{"compound": "211 MAX phase Ti2AlC", "system": "cell and coordinates from the r²SCAN meta-GGA", "method": "DFT (PBEsol)", "product ρλ of resistivity and mean free path (constant mean free path, along a) [×10⁻¹⁶ Ω m²]": 12.6, "product ρλ of resistivity and mean free path (constant mean free path, along c) [×10⁻¹⁶ Ω m²]": 54.7, "product ρλ of resistivity and mean free path (constant mean free path, from the conductivity's mean over directions) [×10⁻¹⁶ Ω m²]": 16.9}
{"compound": "CaPtIn2", "space_group": "Cmcm", "system": "r²SCAN geometry, a < c < b setting", "method": "LAK", "product ρλ of resistivity and mean free path (constant mean free path, along a) [×10⁻¹⁶ Ω m²]": 15.1, "product ρλ of resistivity and mean free path (constant mean free path, along b) [×10⁻¹⁶ Ω m²]": 22.0, "product ρλ of resistivity and mean free path (constant mean free path, along c) [×10⁻¹⁶ Ω m²]": 12.1, "product ρλ of resistivity and mean free path (constant mean free path, from the conductivity's mean over directions) [×10⁻¹⁶ Ω m²]": 15.5}